Calculations on the band of the antisymmetric Ru-C stretch of CH bonded to two C and Ru (the lower in wavenumber of 2 such; 3 modes per cell) at the reacting site after the step RuCp2 → C10H9Ru* + H* (RuCp2 dissociates at a C-H bond of a ring) on O/Ru(0001) at θ = 1/4 ML, hcp hollow sites, (2×2) (1.0 nm² cell) with r2SCAN+rVV10 (remark: such values missed their lab check in r2SCAN+rVV10; the product may have lower forms) yield a harmonic frequency ω of the band's lowest-frequency mode of 375 cm⁻¹ and a max. harmonic freq. in the band of 410 cm⁻¹.
Calculations on the band of the antisymmetric C-H stretch of CH3 bonded to Si (6 modes per cell) at the reacting site before the step O-SiMe3* + MoO2Cl2 → O-MoO2Cl* + SiMe3Cl (earlier: SiMe3(NMe2) binds at O-H and loses NMe2 as HNMe2) on Q³ α-cristobalite SiO2(101) surface (4.9 SiOH nm⁻²) (1.6 nm² cell) with r2SCAN+rVV10 (remark: such values missed their lab check in r2SCAN+rVV10) yield a harmonic frequency ω of the band's lowest-frequency mode of 3089 cm⁻¹, a max. harmonic freq. in the band of 3098 cm⁻¹, a harmonic wavenumber for polarization perpendicular to the surface of 3097 cm⁻¹ and a band position (harmonic, electric vector parallel to the surface) of 3091 cm⁻¹.
With r2SCAN+rVV10, we obtain for the band of the scissor of NH2 bonded to Hf and Si (mixed with the scissor of NH2 bonded to Hf; scissor of NH2 bonded to Si; 2 modes per cell) at the reacting site before the step N-H* + N-Hf(NH2)3* → (N)2Hf(NH2)2* + NH3 (earlier: HfCl4 binds at N-H and loses Cl as HCl, then NH3 replaces the grafted group's Cl with NH2, releasing HCl (three times)) on β-Si3N4(0001) with 6.0 NH2 and 6.0 NH per nm² (1.5 nm² cell) (remark: such values missed their lab check in r2SCAN+rVV10) a harmonic frequency ω of the band's lowest-frequency mode of 1563 cm⁻¹ and a max. harmonic freq. in the band of 1595 cm⁻¹.